trigonal Cu2GaInO4 (P-3m1) by PBEsol → electron effective mass m* 0.46 m0
orthorhombic VHf2TaO8 (Cmm2) by LAK → net spin moment 0.17 Bohr magnetons per atom
hexagonal ordered In0.5Ga0.5Se (P-6m2) by PBE+D3(BJ) → harmonic mean of the directional hole effective masses 0.163 m0
MgGeO2 (P4/nmm) by PBE (remark: doubtful) → harmonic mean of the directional hole effective masses 2.987 m0
quartz (silicon dioxide) (P3_121), biaxial ε∥ = -0.75%, (0001) plane by PBE → computed VBM–CBM gap 5.65 eV [expt.: unstrained SiO2 (quartz, P3121): band gap 9.3 eV (single crystal, 298 K, indirect)]
monoclinic Ge2OF2 (C2/m), biaxial ε∥ = -1.5%, (001) plane by r2SCAN+rVV10 → lattice parameter a 8.494 Å, c lattice constant 4.800 Å, density ρ 4.373 g/cm3, shortest bond length from Ge to its first coordination sphere 1.894 Å, strain component in the direction normal to (001) 0.845 %
monoclinic zinc metasilicate (C2/m) by PBE → harmonic mean of the directional hole effective masses 1.453 m0
trigonal Ag2PdAl (P3m1), pressure: 2.5 GPa by MACE-MPA-0 (machine-learned potential) → volume 16.4 A^3/atom
AlGaP2 (P-4m2) by PBE → minimum optical phonon frequency ω_min at the Γ point (imaginary modes negative) 122.8 1/cm, orientationally averaged electronic relative permittivity εr,∞ 9.344
trigonal CoAuAl3 (P3m1), uniaxial strain ∥ [0001]: +1% by PBE → computed VBM–CBM gap 0.00 eV
CsCl-type ruthenium aluminide, pressure: 2 GPa by PET-OMat-S (machine-learned potential) (remark: without LO-TO splitting) → top zone-centre optical mode 312 1/cm
trigonal Rb4Au6S5 (P31m), constrained to the Cs4Au6S5 lattice by PBEsol → average distance from each atom to its closest neighbor 2.611 Å, mean distance between the Rb site and its first-shell neighbors 3.850 Å
orthorhombic Ag6AlBi (Pmm2) by PBE → DOS near EF (about ±0.2 eV) 0.284 states/eV per atom
cubic zirconium(IV) nitride (I-43d) by PET-MAD-S 1.6 (machine-learned potential) → volume 15.8 A^3/atom
trigonal ZrTiNbN3 (P3m1) by rev-vdW-DF2 → DOS near EF (about ±0.2 eV) 0.394 states/eV per atom
rhombohedral YZnGaO4 (R3m), biaxial ε∥ = +1.6%, (10-10) plane by PBE → E(ε) − E(0) 4.595 meV atom⁻¹, average in-plane normal stress (+ tensile, − compressive) 3.513 GPa
orthorhombic Bi2CrO5 (Cmc2_1) by r2SCAN → maximum atom-resolved spin moment 1.940 Bohr magnetons
monoclinic ordered NiGe0.25Si0.75 (P2_1), pressure: 4 GPa by PBEsol → DOS near EF (about ±0.4 eV) 0.272 states/eV per atom
orthorhombic Ba10InAl10Bi (Pmm2) by r2SCAN → DOS near EF (about ±0.4 eV) 0.453 states/eV per atom
In3AlAs4 (R3m), -0.75% biaxial strain in the (0001) plane by PBEsol → volume 27.0 A^3/atom
Zn2NBr, sheet, -1% biaxial strain in its plane by LDA → computed VBM–CBM gap 0.97 eV
WVN2 (P4/mmm), at 2.5 GPa by PBEsol → computed VBM–CBM gap 0.00 eV
ZrSi2O6 (C222), at 2 GPa by HSE06 → computed smallest direct gap 6.999 eV
Li4Cl3Br (C2/m), +3% biaxial strain in the (001) plane by PBEsol → E(ε) − E(0) 5.653 meV atom⁻¹, average in-plane normal stress (+ tensile, − compressive) 1.746 GPa